Computed values

amorphous Si2N2O, Pb dopant on a Si site (Pb(Si)), mean over sites by HSE06 (remark: this method missed its lab check in oxides; a learned potential made the glass; only 3 of 6 sites gave a value) → vertical level above valence band (charge -2 to -1) 1.16 eV, vertical level below conduction band (charge -2 to -1) 3.49 eV
amorphous AlN, Nb dopant on an Al site (Nb(Al)), mean over sites by HSE06 (remark: this method missed its lab check in oxides; a learned potential made the glass) → vertical level above valence band (charge +2 to +1) 2.55 eV, vertical level below conduction band (charge +2 to +1) 0.96 eV, vertical level above valence band (charge +1 to +2) 0.60 eV, vertical level below conduction band (charge +1 to +2) 2.92 eV, vertical level above valence band (charge +1 to 0) 3.27 eV, vertical level below conduction band (charge +1 to 0) 0.25 eV